Calculated properties

a bilayer of GaSe-type GaInSe2 (Se-In-Ga-Se from the bottom) on SnSe2 midway between AbC AbbA and AbC BccB stacking, sites lettered from the bottom, anions in capitals, strained to a common lattice
functional: r²SCAN+rVV10
remark: not checked against measurements
energy relative to AbC AbbA stacking: 16.18 meV per unit cell
interlayer distance between facing atomic planes: 3.290 Å
electrostatic potential offset between vacuum plateaus (top minus bottom): 309.0 mV

parallel bilayer of GaSe-type InS on SnSe2 in AbC CaaC stacking, sites labeled bottom to top, uppercase for anions and lowercase for cations, strained to the same lattice parameter
functional: optB86b-vdW
remark: not checked against measurements; sensitive to the choice of valence shells
energy relative to AbC AbbA stacking: 89.94 meV per unit cell
interlayer distance between facing atomic planes: 3.713 Å